indium gallium oxide (amorphous, 1 In per 2 Ga), Ga atom (bonded to 5 O; 2.34 Å from the defect) at interstitial H (charge +1; as a hydroxyl; nearest metals Ga at 2.3 Å, Ga at 2.4 Å, In at 2.5 Å, Ga at 3.0 Å and In at 3.0 Å); DFT (r2SCAN) (remark: such values missed their lab check; a learned potential made the glass); NQCC C_Q for Ga-71 15.4 MHz; EFG asymmetry parameter η 0.61
gallium zinc oxide (amorphous, 2 Ga per 1 Zn), Ga atom (bonded to 4 O; to 5 O without the defect; 2.49 Å from the defect) at an O vacancy holding one H (charge +1; as H on metal; the missing O was bonded to 2 Ga and 1 Zn; nearest metals Ga at 1.9 Å, Zn at 2.0 Å, Ga at 2.5 Å, Ga at 2.5 Å and Zn at 3.5 Å); HSE06 on r2SCAN geometries (remark: such values missed their lab check; a learned potential made the glass; includes a lasting rearrangement of the glass); NQCC C_Q for Ga-71 -20.3 MHz
amorphous In-Ga-Zn oxide (In:Ga:Zn = 1:3:6), Ga atom (bonded to 4 O at 1.83 to 1.91 Å) (the higher in coupling of 2 such), defect-free, quenched sample 5; r2SCAN with semicore states (remark: such values missed their lab check; a learned potential made the glass); NQCC C_Q for Ga-71 15.1 MHz
amorphous In-Ga-Zn oxide (In:Ga:Zn = 1:4:1), Ga atom (bonded to 4 O; 3.05 Å from the defect) at interstitial H (charge +1; as a hydroxyl; nearest metals Ga at 2.4 Å, Ga at 2.4 Å, Ga at 2.8 Å, Zn at 3.0 Å and Ga at 3.1 Å); DFT (r2SCAN) (remark: such values missed their lab check; a learned potential made the glass); NQCC C_Q for Ga-71 -11.2 MHz; EFG asymmetry parameter η 0.51
gallium zinc oxide (amorphous, 5 Ga per 1 Zn), Ga atom (neighbours O at 1.82, 1.83, 1.84 and 1.93 Å; nearest metal Ga at 3.05 Å; 2.35 Å from the defect) at an O vacancy (charge +2; the missing O was bonded to 2 Ga and 1 Zn; nearest metals Ga at 1.6 Å, Ga at 2.4 Å, Zn at 2.8 Å, Ga at 3.4 Å and Ga at 3.6 Å); DFT (r2SCAN) (remark: such values missed their lab check; a learned potential made the glass); NQCC C_Q for Ga-71 22.6 MHz; EFG asymmetry parameter η 0.43
amorphous In-Ga-Zn oxide (In:Ga:Zn = 1:2:1), Ga atom (bonded to 4 O; 2.55 Å from the defect) at interstitial H (charge -1; as H on metal; nearest metals In at 1.7 Å, Ga at 1.8 Å, Ga at 2.5 Å, Zn at 3.1 Å and Ga at 3.4 Å); HSE06 on r2SCAN geometries (remark: such values missed their lab check; a learned potential made the glass; usually not the lowest form at this charge; includes a lasting rearrangement of the glass); NQCC C_Q for Ga-71 19.7 MHz
indium gallium oxide (amorphous, 1 In per 1 Ga), Ga atom (bonded to 5 O; 3.53 Å from the defect) at an O vacancy holding one H (charge -1; as H on metal; the missing O was bonded to 3 In and 1 Ga; nearest metals Ga at 1.7 Å, In at 2.0 Å, In at 2.4 Å, In at 2.7 Å and In at 2.9 Å); HSE06 on r2SCAN geometries (remark: such values missed their lab check; a learned potential made the glass; the structure isn't a minimum in HSE06; it may ionize in a larger cell; metals trap two of the electrons, and in HSE06 such forms are almost never as stable as charge +1); NQCC C_Q for Ga-71 -20.9 MHz
amorphous Ga-Zn oxide (Ga:Zn = 1:2), Ga atom (bonded to 4 O; 3.61 Å from the defect) at an O vacancy with one H 3.8 Å away (charge -1; as H on metal; the missing O was bonded to 2 Ga and 1 Zn; the metals nearest to the vacant site are Zn at 1.7 Å, Ga at 1.8 Å, Zn at 2.1 Å, Zn at 2.4 Å and Zn at 2.8 Å); LAK on r2SCAN geometries (remark: such values missed their lab check; a learned potential made the glass; metals trap two of the electrons, and in HSE06 such forms are almost never as stable as charge +1); NQCC C_Q for Ga-71 -11.4 MHz
indium gallium oxide (amorphous, 1 In per 5 Ga), Ga atom (bonded to 4 O at 1.84 to 1.90 Å) (the lower in coupling of 2 such), no defects, quench #5; r2SCAN with semicore states (remark: such values missed their lab check; a learned potential made the glass); NQCC C_Q for Ga-71 -18.4 MHz
gallium zinc oxide (amorphous, 1 Ga per 1 Zn), Ga atom (bonded to 5 O; to 4 O without the defect; 3.86 Å from the defect) at interstitial H (charge -1; as a hydroxyl; nearest metals Ga at 2.5 Å, Zn at 2.6 Å, Zn at 2.7 Å, Ga at 2.7 Å and Ga at 3.6 Å); LAK on r2SCAN geometries (remark: such values missed their lab check; a learned potential made the glass; metals trap two of the electrons; includes a lasting rearrangement of the glass); NQCC C_Q for Ga-71 18.4 MHz
Ga$_{2}$O$_{3}$ in the amorphous phase, Ga atom (bonded to 4 O; 2.63 Å from the defect) at interstitial H (charge -1; as H on metal; nearest metals Ga at 1.5 Å, Ga at 2.6 Å, Ga at 2.6 Å, Ga at 2.7 Å and Ga at 3.4 Å); DFT (r2SCAN) (remark: such values missed their lab check; a learned potential made the glass; usually not the lowest form at this charge); NQCC C_Q for Ga-71 -17.3 MHz; EFG asymmetry parameter η 0.77
amorphous In-Ga-Zn-O (In:Ga:Zn = 2:3:1), Ga atom (bonded to 5 O; to 4 O without the defect; 2.60 Å from the defect) at interstitial H (charge +1; as a hydroxyl; nearest metals Ga at 2.6 Å, Ga at 2.6 Å, In at 2.7 Å, Zn at 2.8 Å and Ga at 2.8 Å); LAK on r2SCAN geometries (remark: such values missed their lab check; a learned potential made the glass; includes a lasting rearrangement of the glass); NQCC C_Q for Ga-71 34.0 MHz
amorphous In-Ga-Zn-O (In:Ga:Zn = 4:2:3), Ga atom (bonded to 4 O; 2.71 Å from the defect) at an O vacancy with one H 3.7 Å away (charge -1; as H on metal; the missing O was bonded to 1 In, 1 Ga and 2 Zn; the metals nearest to the vacant site are Zn at 1.6 Å, In at 2.0 Å, In at 2.2 Å, Zn at 2.3 Å and Ga at 3.0 Å); DFT (r2SCAN) (remark: such values missed their lab check; a learned potential made the glass; it may ionize in a larger cell; metals trap two of the electrons, and in HSE06 such forms are almost never as stable as charge +1); NQCC C_Q for Ga-71 20.3 MHz; EFG asymmetry parameter η 0.82
amorphous In-Ga-Zn-O (In:Ga:Zn = 3:2:1), Ga atom (bonded to 5 O; 3.58 Å from the defect) at interstitial H (charge -1; as H on metal; nearest metals In at 1.8 Å, Ga at 2.0 Å, Zn at 2.0 Å, Ga at 2.8 Å and Ga at 3.1 Å); HSE06 on r2SCAN geometries (remark: such values missed their lab check; a learned potential made the glass; usually not the lowest form at this charge); NQCC C_Q for Ga-71 22.6 MHz
amorphous In-Ga-Zn oxide (In:Ga:Zn = 2:1:2), Ga atom (bonded to 4 O; to 5 O without the defect; 1.89 Å from the defect) at an O vacancy (charge +2; the missing O was bonded to 1 In, 1 Ga and 1 Zn; nearest metals Ga at 1.9 Å, Zn at 2.0 Å, In at 2.6 Å, Ga at 3.3 Å and Ga at 3.3 Å); HSE06 on r2SCAN geometries (remark: such values missed their lab check; a learned potential made the glass; includes a lasting rearrangement of the glass); NQCC C_Q for Ga-71 21.5 MHz